Computed values

Q: What does one-shot HSE06 on r²SCAN+rVV10 orbitals and geometries give for a free-standing (-111) film of 6 cation layers cut from monoclinic (P21/c) ZrO2 (bare, doped with 1 La for Zr and 1 F for O per 44 Å² cell, dopants in the second cation layer) (remark: the same calculation in r2SCAN+rVV10 missed its lab check)?
A: The La segregation energy with respect to the middle of the slab (negative values favour segregation) is -0.195 eV per La.